Computed values

Calculations on Sr$_{2}$Ni$_{6}$Sn (C2/m) with optB86b-vdW (remark: doubtful: it includes the strain energy of another functional's geometry) yield a ΔH$_{f}$ of -0.1 eV/atom.

With r2SCAN, we obtain for Ti$_{4}$Ru$_{5}$Si (P4/mmm) a ΔH$_{f}$ of -0.8 eV/atom.

Calculations on Fe$_{12}$GaSn (P2/m) with r2SCAN yield a ΔH$_{f}$ of 0.0 eV/atom.

Calculations on Mg$_{2}$LaPt$_{2}$ (I4/mmm) with PBEsol yield a ΔH$_{f}$ of -0.8 eV/atom.

Calculations on Sr2CaYMg8Pt4 (Cm) with optPBE-vdW (remark: doubtful: it includes the strain energy of another functional's geometry) yield a ΔH$_{f}$ of -0.7 eV/atom.

With HSE06, we obtain for Li$_{6}$NCl$_{3}$ (P$\bar{3}$m1) a ΔH$_{f}$ of -1.3 eV/atom.

Calculations on Hf$_{4}$InN (P2/m) with PBEsol yield a ΔH$_{f}$ of -0.7 eV/atom.

Calculations on a nanosheet of HfZrVS$_{6}$ (Cm) (1 layer) with rVV10 yield a ΔH$_{f}$ of -1.3 eV/atom.

With LDA, we obtain for Y$_{2}$SnN (P6$_{3}$/mmc) (remark: doubtful: it includes the strain energy of another functional's geometry) a ΔH$_{f}$ of -1.4 eV/atom.

With HSE06, we obtain for In4Al3GaN2As6 (Cm) (remark: doubtful: it includes the strain energy of another functional's geometry) a ΔH$_{f}$ of -0.4 eV/atom.

Calculations on BaSr$_{2}$CrF$_{8}$ (P$\bar{1}$) with r²SCAN+rVV10 yield a ΔH$_{f}$ of -3.8 eV/atom.

Calculations on Ca4Cu2S3O3 (C2) with PBEsol yield a ΔH$_{f}$ of -1.8 eV/atom.

With HSE06, we obtain for Ba6Ni5O15 (R32) (remark: doubtful: it includes the strain energy of another functional's geometry) a ΔH$_{f}$ of -1.9 eV/atom.

With r2SCAN, we obtain for Fe$_{6}$CrMo$_{2}$Mn$_{3}$ (Immm) (remark: doubtful) a ΔH$_{f}$ of 0.2 eV/atom.

With r²SCAN+SOC, we obtain for ordered SrMg$_{0.5}$Zn$_{0.5}$ (R3m) (remark: doubtful: it includes the strain energy of another functional's geometry) a ΔH$_{f}$ of -0.1 eV/atom.

With rVV10, we obtain for MgZrCo (Cmcm) (remark: doubtful: it includes the strain energy of another functional's geometry) a ΔH$_{f}$ of -0.2 eV/atom.